DFT results

At the DFT (PBEsol) level, wurtzite Al0.67Sc0.33N with B on 8.33% of the cation sites ((0001) film at -2% biaxial strain, one quasi-random Al28Sc16B4N48 cell, uniform polarization reversal through the layered hexagonal structure) (remark: the same calculation in r2SCAN+rVV10 missed its lab check; real films switch at far lower fields) shows an intrinsic coercive field from the maximum slope of the switching path, forward of 22.9 MV/cm and an intrinsic coercive field from max. dE/dP along the path, backward switching of 38.6 MV/cm.
At the HSE06 hybrid DFT level, H_i in the W(110)-electrode/amorphous Al2O3/W(110)-electrode stack with 6.2 nm⁻² of excess O (1.2 Å from the electrode's outer plane at interface 1, 8.8×10¹³ per cm²) (remark: one site in one model; only its sign was checked against measurements) shows a shift in electron barrier height (positive if the EWF increases) of 0.01 eV.